CaF2-type CoSi<sub>2</sub> by optB88-vdW//rev-vdW-DF2 → Δ<sub>f</sub>H at T = 298 K within the harmonic approximation -0.361 eV per atom
gaseous Zr(NH2)2, name: diamidozirconium by r²SCAN-D4//ωB97X-D3(BJ) (remark: not checked against measurements; a ground state's spin is unsure) → adiabatic IE 5.92 eV, vertical EA 0.33 eV, AEA 0.40 eV
beta-Si<sub>3</sub>N<sub>4</sub>, Al replacing Si neighboring a N monovacancy, charge +1, spin 1/2, on the N site with 3 Si at a mean 1.73 Å, about Cs symmetry, nucleus: N with 3 Si at 1.69 to 1.76 Å, 1.69 Å from the atom with the most spin, mean of 2 alike, the higher in isotropic coupling's size of 2 such by DFT-HSE06 (remark: this charge is never the stable one) → isotropic ¹⁴N hfcc 6.15 MHz, ¹⁴N dipolar HFCC A<sub>dip</sub> (A∥ = A<sub>iso</sub> + 2A_dip) 1.68 MHz, C<sub>Q</sub>(¹⁴N) -2.24 MHz, η<sub>EFG</sub> 0.23, local spin population from Voronoi analysis 0.031 electrons, s-orbital spin population in the atom's PAW sphere 0.002 electrons
gaseous SiMe2(NCO), name: (isocyanato)dimethylsilicon by CCSD(T)//ωB97X-D3(BJ) (remark: not checked against measurements) → vertical ionization energy 7.71 eV, adiabatic IE 6.55 eV, vertical EA 0.86 eV, AEA 1.60 eV, vertical detachment energy (VDE) of the anion 2.25 eV